| Formula | Symmetry | Case | Functional | Remark | Result | experiment |
|---|---|---|---|---|---|---|
| orthorhombic Pb2BiTaO6 | Pmm2 | - | PBEsol | - | electron effective mass 0.52 m_0 | - |
| alpha-iron | - | - | PBE | doubtful | crystal density 8.062 g/cm^3 | density = 7.88 g/cm³ (bcc, 298 K) |
| cubic titanium dioxide | Fm-3m | on the lattice of ZrO2 | rSCAN | - | theoretical band gap E_g 1.26 eV | unstrained TiO2 (anatase, I41/amd): band gap = 3.29 eV |
| K2AgSbF6 | Fm-3m | - | GLLB-SC | - | theoretical band gap E_g 4.05 eV | - |